Rb2H [R-3m, no. 166] | r2SCAN+rVV10 | spectral width of the transparent region above the lowest plasmon frequency: 1.25 eV | energy width of the hyperbolic regime: 0.95 eV | chroma C*: 31 | CIE L*: 57 | CIE a*: 4 | colour coordinate b*: 31
Sc3Ti2N5 [C2/m] | r²SCAN | spectral width of the transparent region above the lowest plasmon frequency: 0.00 eV | energy width of the hyperbolic regime: 0.00 eV | chroma C*: 11 | CIE L*: 48 | CIE a*: -7 | colour coordinate b*: -9
Li5Zr2N4 [P-3m1, no. 164] | r²SCAN | spectral width of the transparent region above the lowest plasmon frequency: 1.48 eV | energy width of the hyperbolic regime: 0.88 eV | chroma C*: 10 | CIE L*: 49 | CIE a*: -1 | colour coordinate b*: -10
Mg2B3C [Pmm2] | r²SCAN | spectral width of the transparent region above the lowest plasmon frequency: 1.87 eV | energy width of the hyperbolic regime: 0.00 eV | chroma C*: 16 | CIE L*: 70 | CIE a*: 8 | colour coordinate b*: 14
CaTaN2 [R-3m, no. 166] | r²SCAN | spectral width of the transparent region above the lowest plasmon frequency: 0.00 eV | energy width of the hyperbolic regime: 0.47 eV | chroma C*: 2 | CIE L*: 57 | CIE a*: 2 | colour coordinate b*: 0.00
4Hc-TaSe2 [P63mc, no. 186] | r²SCAN | spectral width of the transparent region above the lowest plasmon frequency: 0.43 eV | energy width of the hyperbolic regime: 0.30 eV | chroma C*: 8 | CIE L*: 60 | CIE a*: -2 | colour coordinate b*: -7
ZrCu5 [F-43m] | r²SCAN | spectral width of the transparent region above the lowest plasmon frequency: 0.00 eV | energy width of the hyperbolic regime: 0.00 eV | chroma C*: 5 | CIE L*: 81 | CIE a*: 4 | colour coordinate b*: 3
Ca2ThS3 [P-3m1, no. 164] | r²SCAN | spectral width of the transparent region above the lowest plasmon frequency: 0.00 eV | energy width of the hyperbolic regime: 0.24 eV | chroma C*: 42 | CIE L*: 56 | CIE a*: 25 | colour coordinate b*: 33